Relaxed structures from a DFT study of interstitial Ni at the As core of the Lomer edge dislocation in GaAs (F-43m)

They can include metastable forms and reference structures, such as a clean host or a free molecule. Learned potentials proposed many of the starting structures, and made any amorphous part.

The defect in the dipole's cell (As280Ga280Ni, charge -1, net moment 1 μB), relaxed in r2SCAN:
561
Lattice="19.9079 -20.1493 -2.0116 19.9108 20.1493 1.9971 0 0 16.0337" pbc="T T T"
As 30.525 -5.064 -0.113
Ga 19.947 -17.997 -0.008
As 22.042 -16.564 -0.009
As 18.092 -16.48 -0.007
Ga 24.427 -12.296 -0.011
Ga 20.447 -12.237 -0.007
Ga 16.548 -12.131 -0.006
Ga 12.632 -11.968 -0.004
As 26.505 -10.91 -0.016
As 22.461 -10.806 -0.008
As 10.615 -10.664 -0.003
As 14.64 -10.668 -0.005
As 18.536 -10.745 -0.006
Ga 8.63 -6.668 -0.002
Ga 12.6 -6.668 -0.004
Ga 16.505 -6.556 -0.005
Ga 20.381 -6.468 -0.006
Ga 24.399 -6.462 -0.004
Ga 28.443 -6.483 -0.033
Ga 32.607 -6.484 -0.035
As 10.615 -5.359 -0.003
As 6.723 -5.219 -0.002
As 14.508 -5.219 -0.004
As 18.364 -5.032 -0.006
As 22.334 -5.022 -0.007
As 26.389 -4.981 -0.01
As 34.66 -4.981 -0.014
Ga 9.398 -1.237 -0.003
Ga 11.833 -1.237 -0.003
Ga 5.548 -0.821 -0.001
Ga 15.683 -0.821 -0.005
Ga 1.533 -0.738 0.001
Ga 19.698 -0.738 -0.006
Ga 23.735 -0.691 -0.007
Ga 37.316 -0.69 -0.014
Ga 27.741 -0.556 -0.03
Ga 33.309 -0.555 -0.031
As 19.551 -19.398 1.996
Ga 18.303 -15.073 2
Ga 22.255 -15.142 1.996
As 20.338 -13.657 1.998
As 24.343 -13.745 1.995
As 16.478 -13.506 1.999
Ga 18.536 -9.352 1.998
Ga 22.463 -9.36 1.996
Ga 26.49 -9.432 1.994
Ga 10.615 -9.323 2.001
Ga 14.63 -9.324 1.999
As 8.604 -8.01 2.002
As 12.625 -8.009 2
As 16.582 -7.925 1.999
As 20.478 -7.894 1.997
As 24.476 -7.932 1.995
As 28.498 -7.939 1.994
Ga 10.615 -4.026 2.001
Ga 6.84 -3.858 2.002
Ga 14.392 -3.858 2
Ga 30.526 -3.879 1.99
Ga 18.174 -3.618 1.998
Ga 22.159 -3.585 1.996
Ga 26.287 -3.507 1.996
Ga 34.762 -3.507 1.992
As 8.79 -2.51 2.001
As 12.441 -2.512 2.001
As 5.112 -2.212 2.003
As 16.119 -2.212 1.998
As 20.065 -2.144 1.997
As 24.095 -2.112 1.997
As 36.955 -2.112 1.99
As 28.191 -1.857 1.995
As 32.856 -1.857 1.994
Ni 30.522 -1.704 1.994
Ga 8.181 1.906 2.002
Ga 13.051 1.906 1.999
Ga 4.05 2.098 2.004
Ga 17.182 2.099 1.997
Ga 21.194 2.151 1.998
Ga 25.102 2.243 1.996
Ga 35.95 2.244 1.992
Ga 28.795 2.694 1.996
Ga 32.257 2.696 1.992
As 10.616 3.096 2.001
As 6.238 3.462 2.002
As 14.994 3.462 1.999
As 19.099 3.585 1.999
As 23.049 3.668 1.997
As 26.769 3.947 1.995
As 34.283 3.948 1.992
As 30.525 4.296 1.994
Ga 8.597 7.697 1.999
Ga 12.637 7.697 1.998
Ga 16.715 7.852 1.997
Ga 20.694 7.912 1.997
Ga 24.593 8.017 1.996
Ga 28.509 8.181 1.995
As 10.617 9.213 1.996
As 14.637 9.239 1.995
As 18.68 9.343 1.998
As 22.605 9.404 1.997
As 26.5 9.48 1.995
Ga 24.637 13.593 1.996
Ga 16.744 13.688 2.004
Ga 20.761 13.681 1.999
As 18.808 15.127 1.999
As 22.777 15.117 1.997
Ga 19.945 -17.999 4.002
As 22.04 -16.565 4
As 18.09 -16.481 4.008
Ga 24.427 -12.296 4.001
Ga 20.448 -12.236 4.003
Ga 16.548 -12.131 4.004
Ga 12.632 -11.967 4.006
As 26.505 -10.91 4.004
As 22.462 -10.806 4.001
As 10.615 -10.663 4.006
As 14.64 -10.668 4.004
As 18.536 -10.745 4.003
Ga 8.63 -6.668 4.005
Ga 12.6 -6.667 4.003
Ga 16.505 -6.555 4.002
Ga 20.381 -6.468 4
Ga 24.399 -6.462 3.994
Ga 28.445 -6.481 4.022
Ga 32.606 -6.482 4.021
As 10.615 -5.358 4.005
As 6.723 -5.218 4.005
As 14.508 -5.219 4.004
As 18.365 -5.032 4.002
As 22.334 -5.022 3.999
As 26.39 -4.981 4.001
As 34.66 -4.98 3.997
Ga 9.398 -1.237 4.005
Ga 11.833 -1.237 4.005
Ga 5.548 -0.821 4.007
Ga 15.683 -0.821 4.002
Ga 1.534 -0.738 4.008
Ga 19.698 -0.738 4.001
Ga 23.735 -0.691 4.001
Ga 37.316 -0.69 3.994
Ga 27.741 -0.556 4.019
Ga 33.308 -0.554 4.018
As 7.747 0.527 4.006
As 13.484 0.527 4.003
As 3.673 0.696 4.008
As 17.558 0.696 4.001
As 21.589 0.751 4.001
As 25.58 0.877 4.014
As 35.472 0.878 4.009
As 29.281 1.362 4.005
As 31.771 1.365 4.002
Ga 10.617 4.62 4.005
Ga 6.399 4.903 4.007
Ga 14.834 4.902 4.004
Ga 18.887 5.006 4.003
Ga 22.838 5.075 4.003
Ga 26.678 5.317 4.001
Ga 34.374 5.317 3.998
Ga 30.526 5.591 4
As 8.58 6.198 4.006
As 12.652 6.197 4.005
As 16.798 6.403 4.004
As 20.803 6.492 4.002
As 24.662 6.642 4.001
As 28.515 6.85 4
As 32.537 6.85 3.998
Ga 10.617 10.705 4.005
Ga 14.652 10.717 4.005
Ga 18.678 10.789 4.003
Ga 22.605 10.798 4.001
Ga 26.511 10.825 4
As 12.643 12.21 4.005
As 16.666 12.218 4.003
As 24.559 12.224 4
As 20.663 12.255 4.002
Ga 22.967 16.53 4.001
Ga 18.983 16.564 4.003
As 21.077 18.006 4.001
As 30.526 -5.061 4.096
As 19.546 -19.4 6.005
Ga 18.303 -15.073 6.011
Ga 22.253 -15.143 6.005
As 20.338 -13.656 6.007
As 24.342 -13.747 6.005
As 16.478 -13.506 6.009
Ga 18.537 -9.35 6.006
Ga 22.465 -9.357 6.003
Ga 26.489 -9.428 6.015
Ga 10.615 -9.32 6.009
Ga 14.631 -9.321 6.007
As 8.604 -8.008 6.01
As 12.626 -8.007 6.008
As 16.584 -7.923 6.007
As 20.479 -7.892 6.005
As 24.476 -7.926 6.002
As 28.495 -7.934 6.032
Ga 10.615 -4.027 6.009
Ga 6.842 -3.858 6.01
Ga 14.39 -3.858 6.008
Ga 18.168 -3.619 6.006
Ga 22.142 -3.59 6.004
Ga 26.238 -3.513 6.004
Ga 34.811 -3.513 6
Ga 30.525 -3.352 5.97
As 8.791 -2.51 6.009
As 12.44 -2.511 6.009
As 5.116 -2.212 6.011
As 16.115 -2.212 6.007
As 20.056 -2.143 6.005
As 24.069 -2.114 6.004
As 36.981 -2.113 5.997
As 28.212 -1.996 5.985
As 32.837 -1.996 5.984
Ga 8.18 1.906 6.011
Ga 13.052 1.906 6.008
Ga 4.049 2.098 6.013
Ga 17.183 2.098 6.006
Ga 21.196 2.15 6.007
Ga 25.103 2.241 6.02
Ga 35.949 2.242 6.015
Ga 28.795 2.7 6.007
Ga 32.256 2.701 6.005
As 10.616 3.096 6.009
As 6.237 3.462 6.011
As 14.995 3.462 6.008
As 19.1 3.584 6.008
As 23.051 3.667 6.011
As 26.768 3.948 6.008
As 34.284 3.948 6.005
As 30.525 4.3 6.01
Ga 8.597 7.698 6.012
Ga 12.637 7.698 6.011
Ga 16.715 7.852 6.01
Ga 20.693 7.913 6.007
Ga 24.593 8.018 6.006
Ga 28.509 8.182 6.004
As 10.617 9.213 6.014
As 14.637 9.239 6.014
As 18.68 9.343 6.007
As 22.605 9.405 6.005
As 26.5 9.481 6.004
Ga 24.637 13.594 6.003
Ga 16.743 13.688 6.002
Ga 20.76 13.682 6.005
As 18.808 15.127 6.006
As 22.776 15.118 6.005
Ga 19.942 -17.999 8.009
As 22.038 -16.567 8.008
As 18.081 -16.489 8.01
Ga 24.426 -12.296 8.011
Ga 20.45 -12.234 8.01
Ga 16.548 -12.129 8.011
Ga 12.633 -11.961 8.013
As 26.504 -10.91 8.016
As 22.463 -10.803 8.008
As 10.615 -10.659 8.013
As 14.642 -10.664 8.012
As 18.537 -10.743 8.01
Ga 8.63 -6.668 8.014
Ga 12.6 -6.667 8.012
Ga 16.504 -6.556 8.012
Ga 20.379 -6.468 8.01
Ga 24.393 -6.465 8.007
Ga 28.482 -6.391 8.009
Ga 32.568 -6.391 8.008
As 10.615 -5.358 8.013
As 6.723 -5.218 8.014
As 14.507 -5.219 8.012
As 18.363 -5.031 8.01
As 22.33 -5.023 8.008
As 26.371 -4.976 8.007
As 34.679 -4.976 8.003
As 30.525 -4.863 7.993
Ga 9.398 -1.237 8.013
Ga 11.833 -1.237 8.013
Ga 5.547 -0.821 8.015
Ga 15.684 -0.821 8.011
Ga 1.531 -0.738 8.017
Ga 19.701 -0.738 8.01
Ga 23.742 -0.692 8.009
Ga 37.309 -0.691 8.002
Ga 27.812 -0.619 8.003
Ga 33.238 -0.618 8.001
As 7.746 0.526 8.015
As 13.484 0.526 8.012
As 3.671 0.695 8.017
As 17.56 0.695 8.01
As 21.594 0.749 8.01
As 25.618 0.842 8.01
As 35.434 0.843 8.005
As 29.281 1.351 8.006
As 31.769 1.351 8.003
Ga 10.617 4.619 8.015
Ga 6.399 4.902 8.016
Ga 14.834 4.902 8.013
Ga 18.888 5.005 8.013
Ga 22.838 5.076 8.014
Ga 26.679 5.318 8.011
Ga 34.372 5.319 8.008
Ga 30.526 5.594 8.014
As 8.58 6.196 8.016
As 12.652 6.196 8.015
As 16.799 6.402 8.015
As 20.803 6.493 8.012
As 24.662 6.643 8.01
As 28.514 6.852 8.011
As 32.537 6.853 8.009
Ga 10.617 10.713 8.021
Ga 14.653 10.721 8.026
Ga 18.676 10.792 8.009
Ga 22.605 10.799 8.009
Ga 26.51 10.827 8.007
As 12.647 12.215 8.043
As 16.665 12.223 8.01
As 24.558 12.226 8.008
As 20.662 12.257 8.009
Ga 22.973 16.53 8.009
Ga 19 16.56 8.011
As 21.085 18.007 8.009
As 19.546 -19.4 10.013
Ga 18.303 -15.072 10.01
Ga 22.251 -15.145 10.012
As 24.339 -13.75 10.011
As 20.338 -13.655 10.012
As 16.478 -13.506 10.014
Ga 18.536 -9.351 10.015
Ga 22.465 -9.359 10.013
Ga 26.502 -9.407 10.011
Ga 10.615 -9.32 10.018
Ga 14.63 -9.321 10.017
As 8.604 -8.008 10.019
As 12.626 -8.008 10.017
As 16.583 -7.924 10.016
As 20.479 -7.893 10.014
As 24.475 -7.927 10.012
As 28.511 -7.893 10.011
Ga 10.615 -4.027 10.018
Ga 6.841 -3.858 10.019
Ga 14.39 -3.858 10.017
Ga 18.169 -3.619 10.015
Ga 22.145 -3.59 10.013
Ga 26.24 -3.516 10.012
Ga 34.811 -3.516 10.009
Ga 30.526 -3.376 10.01
As 8.79 -2.51 10.017
As 12.44 -2.512 10.018
As 5.115 -2.212 10.02
As 16.116 -2.212 10.015
As 20.058 -2.144 10.014
As 24.072 -2.113 10.014
As 36.978 -2.112 10.007
As 28.23 -2.011 10.012
As 32.82 -2.011 10.01
Ga 8.18 1.905 10.019
Ga 13.052 1.905 10.016
Ga 4.048 2.097 10.021
Ga 17.185 2.097 10.014
Ga 21.199 2.149 10.014
Ga 25.117 2.222 10.013
Ga 35.935 2.223 10.008
Ga 28.79 2.686 10.013
Ga 32.26 2.686 10.009
As 10.616 3.094 10.018
As 6.236 3.46 10.019
As 14.996 3.46 10.016
As 19.103 3.582 10.016
As 23.06 3.659 10.014
As 26.768 3.943 10.012
As 34.282 3.943 10.009
As 30.525 4.284 10.011
Ga 8.598 7.699 10.021
Ga 12.635 7.699 10.02
Ga 16.716 7.852 10.02
Ga 20.692 7.915 10.014
Ga 24.592 8.02 10.013
Ga 28.508 8.188 10.011
As 10.617 9.217 10.025
As 14.637 9.239 10.026
As 18.678 9.346 10.014
As 22.604 9.406 10.013
As 26.498 9.485 10.012
Ga 24.638 13.594 10.012
Ga 16.749 13.684 10.015
Ga 20.763 13.681 10.015
As 18.811 15.127 10.015
As 22.778 15.117 10.013
Ga 19.944 -18 12.017
As 22.039 -16.567 12.016
As 18.09 -16.481 12.013
Ga 24.426 -12.296 12.012
Ga 20.448 -12.236 12.018
Ga 16.548 -12.131 12.018
Ga 12.632 -11.967 12.02
As 26.504 -10.91 12.006
As 22.462 -10.804 12.017
As 10.615 -10.663 12.021
As 14.64 -10.667 12.02
As 18.536 -10.744 12.019
Ga 8.63 -6.668 12.023
Ga 12.6 -6.667 12.021
Ga 16.504 -6.556 12.02
Ga 20.379 -6.468 12.018
Ga 24.393 -6.465 12.017
Ga 28.482 -6.39 12.012
Ga 32.568 -6.391 12.011
As 10.615 -5.358 12.022
As 6.723 -5.219 12.023
As 14.507 -5.219 12.021
As 18.363 -5.032 12.019
As 22.33 -5.023 12.018
As 26.371 -4.976 12.018
As 34.679 -4.976 12.014
As 30.525 -4.863 12.027
Ga 9.398 -1.237 12.022
Ga 11.833 -1.237 12.022
Ga 5.547 -0.821 12.024
Ga 15.684 -0.821 12.02
Ga 1.531 -0.738 12.025
Ga 19.701 -0.738 12.018
Ga 23.742 -0.692 12.019
Ga 37.309 -0.691 12.012
Ga 27.812 -0.619 12.021
Ga 33.239 -0.618 12.019
As 7.746 0.526 12.023
As 13.485 0.526 12.021
As 3.671 0.695 12.025
As 17.56 0.695 12.018
As 21.595 0.749 12.019
As 25.618 0.842 12.016
As 35.434 0.843 12.011
As 29.281 1.35 12.018
As 31.769 1.351 12.015
Ga 10.617 4.618 12.022
Ga 6.398 4.901 12.023
Ga 14.835 4.9 12.02
Ga 18.89 5.004 12.019
Ga 22.838 5.076 12.013
Ga 26.679 5.319 12.014
Ga 34.372 5.319 12.01
Ga 30.526 5.594 12.007
As 8.58 6.194 12.022
As 12.653 6.194 12.021
As 16.802 6.398 12.02
As 20.803 6.494 12.016
As 24.662 6.643 12.016
As 28.514 6.852 12.012
As 32.537 6.853 12.011
Ga 10.617 10.733 12.022
Ga 14.64 10.742 12.021
Ga 18.677 10.79 12.019
Ga 22.605 10.799 12.018
Ga 26.51 10.827 12.017
As 16.667 12.222 12.02
As 24.558 12.226 12.017
As 12.631 12.256 12.021
As 20.662 12.256 12.019
Ga 22.973 16.53 12.018
Ga 18.997 16.56 12.02
As 21.083 18.006 12.018
As 19.55 -19.398 14.023
Ga 18.303 -15.073 14.02
Ga 22.254 -15.143 14.02
As 20.338 -13.657 14.021
As 24.342 -13.746 14.018
As 16.478 -13.506 14.023
Ga 18.536 -9.351 14.023
Ga 22.464 -9.358 14.023
Ga 26.489 -9.429 14.006
Ga 10.615 -9.322 14.026
Ga 14.63 -9.323 14.024
As 8.604 -8.009 14.027
As 12.626 -8.009 14.025
As 16.583 -7.925 14.024
As 20.479 -7.892 14.023
As 24.476 -7.927 14.022
As 28.495 -7.934 13.989
Ga 10.615 -4.027 14.026
Ga 6.842 -3.858 14.027
Ga 14.39 -3.858 14.025
Ga 18.168 -3.619 14.023
Ga 22.142 -3.59 14.022
Ga 26.238 -3.513 14.021
Ga 34.811 -3.513 14.017
Ga 30.526 -3.352 14.05
As 8.791 -2.51 14.026
As 12.44 -2.512 14.027
As 5.116 -2.212 14.029
As 16.115 -2.212 14.024
As 20.056 -2.143 14.023
As 24.069 -2.114 14.025
As 36.981 -2.114 14.017
As 28.212 -1.996 14.038
As 32.838 -1.995 14.037
Ga 8.18 1.904 14.027
Ga 13.052 1.905 14.025
Ga 4.048 2.097 14.029
Ga 17.184 2.097 14.022
Ga 21.197 2.149 14.022
Ga 25.103 2.241 14.006
Ga 35.949 2.242 14.001
Ga 28.795 2.7 14.018
Ga 32.256 2.7 14.013
As 10.616 3.094 14.026
As 6.236 3.46 14.027
As 14.996 3.46 14.024
As 19.102 3.582 14.024
As 23.051 3.667 14.016
As 26.768 3.948 14.017
As 34.284 3.949 14.013
As 30.525 4.3 14.011
Ga 8.598 7.699 14.023
Ga 12.635 7.699 14.022
Ga 16.716 7.852 14.02
Ga 20.693 7.914 14.022
Ga 24.593 8.018 14.021
Ga 28.509 8.182 14.019
As 10.617 9.217 14.019
As 14.637 9.239 14.016
As 18.679 9.345 14.024
As 22.605 9.405 14.022
As 26.5 9.481 14.02
Ga 24.638 13.594 14.021
Ga 16.749 13.684 14.025
Ga 20.763 13.681 14.023
As 18.811 15.127 14.024
As 22.778 15.117 14.022
As 7.747 0.526 16.032
As 13.484 0.527 16.029
As 3.673 0.696 16.034
As 17.558 0.696 16.027
As 21.59 0.75 16.028
As 25.579 0.878 16.012
As 35.472 0.879 16.007
As 29.282 1.362 16.02
As 31.772 1.364 16.016
Ga 10.616 4.619 16.029
Ga 6.399 4.902 16.031
Ga 14.834 4.902 16.027
Ga 18.887 5.006 16.027
Ga 22.838 5.075 16.024
Ga 26.678 5.317 16.024
Ga 34.373 5.317 16.02
Ga 30.526 5.591 16.021
As 8.58 6.197 16.028
As 12.652 6.196 16.027
As 16.799 6.402 16.027
As 20.803 6.492 16.025
As 24.662 6.642 16.025
As 28.514 6.85 16.023
As 32.537 6.85 16.021
Ga 10.617 10.713 16.023
Ga 14.653 10.72 16.017
Ga 18.677 10.791 16.029
Ga 22.605 10.798 16.026
Ga 26.511 10.825 16.025
As 12.647 12.215 16
As 16.665 12.222 16.03
As 24.559 12.225 16.025
As 20.662 12.257 16.028
Ga 22.973 16.53 16.027
Ga 19 16.56 16.028
As 21.085 18.007 16.027
